Within rev-vdW-DF2//r2SCAN+rVV10, the reaction O-WCl4* + AlEt3 → O-WEtCl3* + AlEt2Cl (ligand swap with a co-reactant; following O-H* + WCl5 → O-WCl4* + HCl; the grafted W is bonded to one O and one OH of the surface) on α-cristobalite SiO2(101) with 4.9 single silanols per nm² (1.63 nm² cell) (remark: not checked against measurements) is found to have an adsorption energy before reaction (negative if bound) of -1.14 eV, a reaction energy with both reactants and products at infinite separation of -0.75 eV, a reaction energy ΔE, separated reactants → separated products, at the most favorable site found of -0.82 eV, a pre-desorption reaction energy, from separated reactants to adsorbed products of -1.79 eV and a desorption energy of the gaseous product of 1.04 eV.
An ordered monolayer of the aminosilane C12H29NSi (O-H* + R-SiMe2(NMe2) → O-SiMe2R* + HNMe2, R = octyl) on hydroxylated wurtzite ZnO(0001), with 5.6 bridging OH per nm² (2.77 molecules per nm², 1 per cell) was studied in BEEF-vdW on rev-vdW-DF2 geometries (remark: this kind of calculation missed its lab check; the polar slab has an unscreened field; such changes were mostly too negative), where its work function change upon coating (vacuum level shift, no band bending) equals 0.79 eV.
Within rev-vdW-DF2, the band of the bend of OH bonded to two Hf (the higher in wavenumber of 2 such; 2 modes per cell) at the reacting site before the step O-H* + MoF6 → O-MoF5* + HF on hydroxylated monoclinic HfO2(-111), with 2.3 terminal OH and 2.3 bridging OH per nm² (1.3 nm² cell) (remark: not checked against measurements; other bonds also changed, which the equation doesn't show) is found to have an I$_{IR}$ per cell (E ⊥ surface) of 1.4 km/mol.
The ligand transfer O* + MoF6 → O-MoF5* + F*, which hands F to a top In atom (originally bonded to 5 O) on bare (111) facet of bixbyite-structured In$_2$O$_3$ (1.78 nm² cell) was studied in RPBE//r2SCAN+rVV10 (remark: not checked against measurements; a higher saddle may lie on the way; the ligand ends on another atom), where its barrier height measured from the adsorbed state equals -0.06 eV, its transition state energy with respect to the separated reactants equals -0.18 eV, its E$_b$,rev equals 0.51 eV and its max_(i<j) (E$_j$ − E$_i$) along the reaction path equals 0.00 eV.
The band of the Mo-O stretch of O bonded to Ir and Mo (one mode per cell) at the reacting site after the step MoO2Cl2 → MoOCl2* + O* on pristine Ir(111) (1.0 nm² cell) was studied in r2SCAN+rVV10 (remark: the product may have lower forms), where its mean length of the bonds involved in the stretch equals 1.742 Å and its Cartesian interatomic force constant along the bond equals 33.8 eV/Å².
tetragonal (P42/nmc) ZrO2 with Si on 6.25% of the cation sites and Sn on 6.25% of the cation sites (stress-free, one quasi-random Zr28Si2Sn2O64 cell) was studied in HSE06 on r2SCAN+rVV10 geometries (remark: the same calculation in r2SCAN+rVV10 missed its lab check; the monoclinic phase is strongly distorted; a more distorted form of the stress-free monoclinic phase is lower), where its energy relative to the m-phase equals -9.0 meV per formula unit.
W on Hf's site next to a vacancy of O in HfZrO4 [Pc] (an ordered alloy, in its lowest form at each charge) was studied in HSE06 (remark: the supercell may bias an open shell's anisotropy; not checked against measurements), where its slope of defect formation energy vs. (001) biaxial tensile strain, charge state +3, Fermi level at VBM equals -34 meV/% and its strain sensitivity of the charged-state formation energy at the VBM, q = +3, uniaxial tensile stress along [100], signed per unit tensile strain equals -71 meV/%.
An O atom (bonded to 1 In and 2 Zn; 3.24 Å from the defect) at interstitial H (charge -1; as H on metal; nearest metals Ga at 1.8 Å, In at 1.9 Å, Ga at 3.1 Å, Ga at 3.3 Å and Ga at 3.3 Å) in a-In–Ga–Zn–O with cation ratio In:Ga:Zn = 1:3:2 was studied in r2SCAN (remark: such values missed their lab check; a learned potential made the glass; usually not the lowest form at this charge; includes a lasting rearrangement of the glass), where its ¹⁷O quadrupolar coupling constant C_Q equals 5.43 MHz and its asymmetry η$_Q$ of the quadrupole coupling tensor equals 0.51.
dissociation of adsorbed cyclo[CH$_2$CH$_2$CH$_2$CH$_2$CH] into adsorbed cyclo[CH$_2$CH$_2$CH$_2$CHCH] and adsorbed H on the Mo/Si-terminated tetragonal MoSi$_2$(110) slab was studied in optB88-vdW//rev-vdW-DF2 (remark: not checked against measurements), where its reaction energy at infinite separation of the adsorbed species equals 0.08 eV.
a single Mg adatom on monolayer 1T-HfS2 was studied in transition-state theory on PBEsol with r2SCAN+rVV10's prefactor (remark: the same calculation in r2SCAN+rVV10 missed its lab check on barriers), where its k$_{hop}$ per path along the easiest direction (T = 25 °C) equals 5400 s⁻¹, its k$_{hop}$ per path along the easiest direction (T = 100 °C) equals 420000 s⁻¹, its k$_{hop}$ per path along the easiest direction (T = 250 °C) equals 6.1e+07 s⁻¹ and its k$_{hop}$ per path along the easiest direction (T = 400 °C) equals 9.7e+08 s⁻¹.
Within r2SCAN on HSE06 geometries, the Au–Mn complex ($\mathrm{Au_{Si}}$–$\mathrm{Mn_{i}}$) in c-Si (charge +1, spin 3/2, about C3v symmetry, nucleus: Si with 4 Si at 2.35 to 2.42 Å and 1 Mn at 2.77 Å, 2.77 Å from the atom with the most spin, mean of 3 alike) (remark: may be spin-contaminated; sensitive to the k-mesh) is found to have a Voronoi spin population of the atom of 0.029 electrons.
Within transition-state theory on r2SCAN+rVV10, the reaction Ge-Se + HF → Ge-F + H-Se of one molecule with one Ge-Se bond in non-crystalline GeSe (at one 2.37 Å bond picked for a low transition state, with the attacked Ge bonded to 2 Se and 2 Ge, and the leaving Se to 2 Ge at an angle of 113° to the bond) (remark: not checked against measurements; a learned potential made the glass; other bonds change too; the highest of 2 saddles; the attacked bond doesn't fully break; no tunnelling or back reaction) is found to have a log10 of the attempt frequency in s⁻¹ at 900 °C, including the zero-point energy factor of 13.2.
The In–In complex ($\mathrm{In_{Sn}}$–$\mathrm{In_{Sn}}$) in rutile SnO$_2$ (charge -1, spin 1/2, about Cs symmetry, nucleus: Sn with 6 O at 2.03 to 2.09 Å, 3.71 Å from the atom with the most spin) was studied in HSE06 (remark: the isotropic part lacks core polarization), where its isotropic ¹¹⁹Sn hyperfine coupling constant A$_{iso}$ equals 10.9 MHz and its axial component b of the tin-119 hyperfine tensor (A∥ = A$_{iso}$ + 2b) equals -0.44 MHz.
the aqueous cleavage of the Si-O bond of SiH(SiH3)2-OH (a cluster model of silicon) by F⁻ (3 further explicit waters, etchant at 1 mol/L, associative path) was studied in ωB97M-V/SMD//B3LYP-D4 (remark: this method missed its lab check; in ωB97M-V/SMD it lies below a neighboring minimum, so is no barrier from that side), where its Gibbs free energy of TS2 (Si–O bond cleavage with 2 H transfers) relative to the separated reactants at 25 °C equals 81.2 kJ/mol.
the reaction Ru(CH2CHCH2)2(cod)* → Ru(cyclo[CCH2CH2CHCHCH2CH2CH])(CH2CHCH2)2* + H* on Ru(0001) precovered with 10.1 H per nm² (1.59 nm² cell, cod: 1,5-cyclooctadiene) was studied in rev-vdW-DF2 (remark: this method missed its lab check on clean surfaces' barriers; the search may have missed a lower arrangement of the layer; any barrier to entering the layer is left out), where its E$_{TS}$ relative to the gas-phase reactant equals -0.07 eV.
Within HSE06, a missing oxygen atom with 2 added fluorine atoms near the interface of o-Hf$_{0.5}$Zr$_{0.5}$O$_2$(100) on a-Al$_2$O$_3$ (0.0 Å into the amorphous Al2O3 from interface 1) (remark: one site in one model; the glass itself may hold the carrier; this method missed its lab check) is found to have a Fermi energy, from the orthorhombic Hf$_{0.5}$Zr$_{0.5}$O$_2$ VBM, at which charge states 0 and -2 are equally stable of 5.37 eV.
Within rev-vdW-DF2, an ordered monolayer of the carboxylic acid C9H18O2 (R-COOH → RCOO* + H*, R = octyl, H* on a surface anion) on uncovered (110) surface of TiO$_2$ with the rutile structure (5.23 molecules per nm², 2 per cell) (remark: not checked against measurements; sensitive to the slab's thickness; not every molecule is bonded to the surface; protons moved, so the layer isn't quite the equation's product) is found to have a grafting energy per molecule from the vapour onto the ungrafted surface (favourable when negative) of -1.93 eV and a reaction energy per unit area relative to the uncoated surface and gas-phase molecules (negative = favorable) of -10.1 eV/nm².
Within transition-state theory on rev-vdW-DF2//r2SCAN+rVV10, the etch step CH2F2(g) → CH2F (on 1 O and 1 Zr) + F (on 2 Zr), with the surface's Zr-O parted (CH2F2 breaking its C-F bond) on bare monoclinic ZrO2(001) (1.07 nm² cell) (remark: not checked against measurements; the surface is metastable, as it has a lower form) is found to have a log10 of the gas-surface reaction rate per open site in s⁻¹ at 1 Torr and 25 °C, gas phase as the initial state of -6.6, a log10 of the gas-surface reaction rate per open site in s⁻¹ at 1 Torr and 250 °C, gas phase as the initial state of -3.2, a log10 of the gas-surface reaction rate per open site in s⁻¹ at 1 Torr and 600 °C, gas phase as the initial state of -1.1, a log10 of the surface reaction rate constant in s⁻¹ at 25 °C, from the adsorbed state of -4.5, a log10 of the surface reaction rate constant in s⁻¹ at 250 °C, from the adsorbed state of 2.8 and a log10 of the surface reaction rate constant in s⁻¹ at 600 °C, from the adsorbed state of 6.7.
Within ωB97M-V//ωB97X-D3(BJ), the protonolysis reaction NiHCl(g) + H$_2$(g) → NiH$_2$(g) + HCl(g) (remark: this method missed its lab check on transition metals' reaction enthalpies; a ground state's spin is unsure) is found to have a molar reaction enthalpy Δ$_r$H at T = 298 K of 135.0 kJ/mol, a ΔG$_{rxn}$ (100 °C, 1 bar) of 130.6 kJ/mol, a ΔG$_{rxn}$ (200 °C, 1 bar) of 129.7 kJ/mol, a ΔG$_{rxn}$ (300 °C, 1 bar) of 128.9 kJ/mol and a ΔG$_{rxn}$ (400 °C, 1 bar) of 128.3 kJ/mol.
Within HSE06 on r2SCAN geometries, an In atom (bonded to 5 O; 2.76 Å from the defect) at interstitial H (charge +1; as a hydroxyl; nearest metals In at 2.7 Å, In at 2.8 Å, Zn at 2.8 Å, Zn at 2.8 Å and Ga at 3.1 Å) in a-In–Ga–Zn–O with cation ratio In:Ga:Zn = 2:1:3 (remark: such values missed their lab check, which had only other elements; a learned potential made the glass; includes a lasting rearrangement of the glass) is found to have a ¹¹⁵In quadrupole coupling C_Q (eQV_zz/h) of -173 MHz.
Within B3LYP-D4/C-PCM, the In(OH)$_2$(H$_2$O)-PH$_2$ cluster model of InP at the first transition state of indium–phosphorus bond scission by OH⁻ in water (4 further explicit waters, etchant at 1 mol/L, hydrolysis; at this point: In-P breaks) is found to have an In-P bond distance (bond to the leaving group) of 3.640 Å and a magnitude of the imaginary vibrational frequency of 58 cm^-1.
Within r2SCAN, Co on the Mo site ($\mathrm{Co_{Mo}}$) in AlMo$_3$ [Pm$\bar{3}$n, cubic] (rich limits set by the pure elements or spontaneous vacancies, ignoring other compounds) (remark: not checked against measurements) is found to have a defect formation energy of dissolved Co, Mo-rich chemical potentials, bulk Co reference of 1.24 eV and a defect formation energy of dissolved Co, Al-rich chemical potentials, bulk Co reference of 0.90 eV.
Within TASK, B on Si's site near the interface of SiO2 on the polar faces of 4H-SiC (1.5 Å into the 4H-SiC from interface 2, the C face, (000-1), of 4H-SiC against SiO2, at a site bonded to 4 C) (remark: one site in one model; the same calculation in HSE06 missed its lab check) is found to have a U_eff = E(q+1) + E(q−1) − 2E(q) at q = 0 of 0.23 eV.
Within rev-vdW-DF2, Si$_3$H$_8$* dissociating to SiH$_3$SiH$_2$SiH$_2$* + H* on Co/Si-terminated CoSi(100) at 3.2 Me-amd/nm² (1.56 nm² cell, Me-amd: N,N'-dimethylacetamidinate) (remark: not checked against measurements; it may split as it lands; the layer rearranges into a lower form than its reference; the layer has a lower arrangement that the search missed) is found to have a reaction energy at infinite separation of the adsorbed species of -0.34 eV.